Simulation summary

ordered Sn0.75Si0.75Ge0.5C (space group P3m1), at 1 GPa | r2SCAN+rVV10 | relative volume change -1.149 %
Cr5Ga2C3 (chromium gallium carbide) (space group R-3m), at 12 GPa | r²SCAN | relative volume change -4.852 %